crystal  space group  case  method  result  measured
F₅Hg₅LiO₃  #160  -  PBEsol  density ρ 8.582 g/cm³; average nearest-neighbor distance 2.161 Å; unit-cell edge length a 6.830 Å; unit-cell edge length c 16.56 Å; average first-shell bond length around the Hg site 2.357 Å  -
Ti3Mo3Co7  R3m  -  LDA  density ρ 8.981 g/cm³; average nearest-neighbor distance 2.414 Å; unit-cell edge length a 4.671 Å; unit-cell edge length c 24.77 Å; average first-shell bond length around the Ti site 2.744 Å  -
BCaGeO  #129  -  PBEsol  density ρ 4.169 g/cm³; average nearest-neighbor distance 1.840 Å; unit-cell edge length a 3.959 Å; unit-cell edge length c 7.089 Å; average first-shell bond length around the O site 1.442 Å  -
MgAu2P  Cmcm  -  PBEsol  density ρ 10.41 g/cm³; average nearest-neighbor distance 2.587 Å; unit-cell edge length a 5.496 Å; length of lattice vector b 7.441 Å; unit-cell edge length c 7.008 Å; mean Au-site bond distance (CN = 11) 2.947 Å  -
Cd5Hg3Te8  Pm  Pm order with 54% unlike pairs  r2SCAN  density ρ 6.402 g/cm³; average nearest-neighbor distance 2.840 Å; unit-cell edge length a 8.019 Å; length of lattice vector b 4.644 Å; unit-cell edge length c 15.21 Å; angle between the a and c axes of the conventional cell 90.00 deg  -
ordered Hg₀.₂Zn₀.₈S₀.₆Se₀.₄  #160  -  PBEsol  density ρ 5.487 g/cm³; average nearest-neighbor distance 2.364 Å; unit-cell edge length a 3.933 Å; unit-cell edge length c 48.55 Å; mean Hg-site bond distance (CN = 4) 2.534 Å  -
FeAsO4  Cmcm  -  PBEsol  density ρ 4.634 g/cm³; average nearest-neighbor distance 1.746 Å; unit-cell edge length a 5.497 Å; length of lattice vector b 8.111 Å; unit-cell edge length c 6.261 Å; mean As-site bond distance (CN = 4) 1.719 Å  FeAsO4 (monoclinic, P21/c): density 4.32 g/cm³ (single crystal, specific gravity)
cubic double perovskite GaO₆Sr₂Ta  -  -  PBEsol  density ρ 7.120 g/cm³; average nearest-neighbor distance 2.130 Å; unit-cell edge length a 7.867 Å; mean Ga-site bond distance (CN = 6) 1.967 Å  -